one H2 molecule on free-standing pristine monolayer 1T-PtSe2 (in its physisorption well) was studied in HSE06-D3(BJ) on r²SCAN+rVV10 geometries, where its theoretical E_gap(Γ) for a sheet supercell of 48 atoms equals 1.93 eV.
Within HSE06-D3(BJ) on r²SCAN+rVV10 geometries, one N2 molecule on free-standing monolayer 1H-MoS2 with one S vacancy in the upper face (in its physisorption well on the upper side) is found to have a theoretical E_gap(Γ) for a sheet supercell of 80 atoms of 1.72 eV.